First-principles data

zinc-blende-type GaN alloyed with Li and P at cation fractions of 12.5% and 12.5%, respectively, stress-free, one quasi-random Ga36Li6P6N48 cell; r²SCAN (remark: not checked against measurements); E − E_wz: -85.1 meV per formula unit
Si(001)/SiO₂/HfO₂ stack, Hf atom (bonded to 5 O at 1.96 to 2.18 Å; 0.7 Å into the amorphous SiO2 from the SiO2/HfO2 interface nearest the channel's upper face) in a stack; HSE (remark: one small model of the interface); ground-state IAO charge of Hf: 1.69 e
C dangling bond back-bonded to three Si atoms near the interface of SiO₂ on the polar faces of 4H-SiC (model 2), 0.8 Å into the 4H-SiC from interface 2, the C face, (000-1), of 4H-SiC against SiO2, total charge 0, reaction: C• + H2 → C-H + H; LC-ωPBE (remark: one path at one site in one model; the same calculation in HSE06 missed its lab check); relative energy of the transition state (zero: separated neutral dangling bond and H₂ gas molecule): 1.07 eV; FS energy referenced to the separated reactants, neutral dangling bond and gas-phase H₂: 0.66 eV; reaction energy for infinitely separated reactants and products: 0.05 eV
clean Ru(0001) surface, band of the symmetric stretch of H bonded to B and Ru (the higher in wavenumber of 2 such; one mode per cell) at the reacting site after the step BH3 → BH2* + H*, 1.0 nm² cell; GGA-PBEsol (remark: not checked against measurements; the product may have lower forms); infrared intensity I_⊥ (per cell, field perpendicular to the surface plane): 0.0 km/mol
HfSiO₄ (hafnium silicate) (I4₁/amd), F incorporated on the O sublattice complexed with Al incorporated on the Si sublattice, charge +1, spin 1/2, about C1 symmetry, nucleus: O with 1 Si at 1.63 Å and 2 Hf at 2.13 to 2.27 Å, 2.77 Å from the atom with the most spin; r²SCAN on HSE06 geometries; ¹⁷O NQCC: -2.29 MHz; spin density integrated over the atom's Voronoi cell: 0.046 electrons
In-Ga-Zn oxide (amorphous, 4:1:1 metal atomic ratio), O atom (bonded to 3 In and 1 Zn; 3.34 Å from the defect) at an O vacancy (charge +2; the missing O was bonded to 4 In; nearest metals In at 2.0 Å, In at 2.3 Å, In at 2.5 Å, In at 2.6 Å and In at 3.1 Å); r²SCAN (remark: not checked against measurements; a learned potential made the glass; includes a lasting rearrangement of the glass; without the cell's charged background, about 0.2 eV higher per unit of positive charge; with the core hole its sign may differ); O 1s BE shift (initial state only) vs. mean O BE of the defect-free film: 0.29 eV; initial-state O 1s core-level shift (CLS) from the same atom's binding energy in the pristine structure: 0.16 eV
Re-doped InGaZnO₄ (R3m, 11.1% of Zn sites substituted, 1.4×10²¹ cm⁻³), crystal with Ga and Zn in separate layers, periodic array of neutral dopants, at the undoped r2SCAN lattice, site symmetry 1, no spin-orbit coupling; LAK on r²SCAN geometries (remark: not checked against measurements; another form is close in energy, and other methods may prefer it); Fermi level position with respect to the conduction band edge (E_F − E_c): 1.160 eV
monoclinic zirconia, Si incorporated on the Zr sublattice complexed with Cl incorporated on the O sublattice, charge 0, spin 1/2, on the O site with 3 Zr at a mean 2.09 Å, about C1 symmetry, nucleus: Zr with 6 O at 2.11 to 2.30 Å and 1 Cl at 2.54 Å, with the most spin; HSE (remark: this charge is never the stable one); spin density integrated over the atom's Voronoi cell: 0.353 electrons; s-projected spin magnetization within the atom's PAW sphere: 0.026 electrons; d-orbital spin population in the atom's PAW sphere: 0.259 electrons; f-orbital spin population in the atom's PAW sphere: 0.001 electrons
Si₂H₆* on Co/Si-terminated CoSi(100) precovered with 4.3 PF₃/nm², 1.17 nm² cell; rev-vdW-DF2; nearest surface Co distance from adsorbate Si: 2.48 Å; nearest surface Co distance from adsorbate H: 1.56 Å; longest silicon-hydrogen bond length in the adsorbate: 1.67 Å; Si-Si bond length of the adsorbed species: 2.36 Å
Al₂O₃-covered, arsenic-terminated In₀.₅Ga₀.₅As(001), As atom (bonded to 1 Al at 2.42 Å, 1 Ga at 2.45 Å and 1 In at 2.62 Å; 4.9 Å from the defect's centre; 0.7 Å into the In0.5Ga0.5As from the interface) at an O vacancy (charge 0; 1.0 Å into the amorphous Al2O3 from the interface) in a stack; HSE06 ΔSCF (remark: atoms' shifts narrowly missed their lab check; one small model of the interface; the alloy is an ordered stand-in; includes a wider rearrangement of the stack); As 3d BE shift (reference: mean line position inside defect-free In₀.₅Ga₀.₅As): -0.42 eV
W(CO)6 adsorbed on bare AlN(10-10), coverage 1.08 per nm², intact; r²SCAN+rVV10 (remark: at best metastable, as a reacted form is lower in r2SCAN+rVV10; a bond of the surface opens); adsorbate charge state from Bader charge analysis (net charge, electron gain negative): -1.31 e; change in vacuum level on adsorption: 1.16 eV
the gas-phase ligand exchange HfH3F + SiH4 → HfH4 + SiH3F; PW6B95-D3(BJ)//ωB97X-D3(BJ) (remark: not checked against measurements); ΔH of reaction at 298 K: 130.6 kJ mol⁻¹